* Hf4C2SeS [P-6m2]: r2SCAN meta-GGA first-neighbor distance r(Hf–C) 2.30 angstrom, first-neighbor distance r(Hf–S) 2.67 angstrom, first-neighbor distance r(Hf–Se) 2.76 angstrom
* Ba1 Cu2 Ga1 Sn1 [P4/nmm, #129]: r2SCAN meta-GGA DOS at the Fermi level (SOC included) 0.49 per eV per atom